DFT results

r²SCAN gives Co3CrNi (Cm) (remark: doubtful) an average distance d_avg from Co to the 12 nearest atoms of 2.499 Å and an average distance d_avg from Ni to the 12 nearest atoms of 2.501 Å.